DFT (LDA) gives a neutral Se antisite on the S site in rhombohedral Cd2Hg2SSe3 (space group #160) (pure-element reservoirs, 32-atom supercell) (remark: doubtful: it includes the strain energy of another functional's geometry) a ΔEf of 0.09 eV.
hybrid DFT (HSE06) predicts that a neutral P antisite on the Sb site in tetragonal In4P2AsSb (space group #115) (pure-element reservoirs, 32-atom supercell) has a ΔEf of -0.33 eV.
hybrid DFT (HSE06) gives the neutral Te vacancy (site 1 of 4) in trigonal W2MoSe2Te4 (space group #156) (pure-element reservoirs, 36-atom supercell) (remark: doubtful: it includes the strain energy of another functional's geometry) a ΔEf of 2.67 eV.
DFT (r2SCAN) predicts that the neutral Se vacancy (site 2 of 3) in wurtz-stannite AgCd2GaSe4 (pure-element reservoirs, 32-atom supercell) has a ΔEf of 2.69 eV.